Calculated properties

At the r²SCAN-D4//ωB97X-D3(BJ) level, the gas-phase dissociative electron attachment e⁻ + ZrF2(NH2) → ZrF(NH2) + F⁻ (remark: not checked against measurements; a ground state's spin is unsure) shows a thermochemical reaction threshold ΔE(0 K) of 3.72 eV.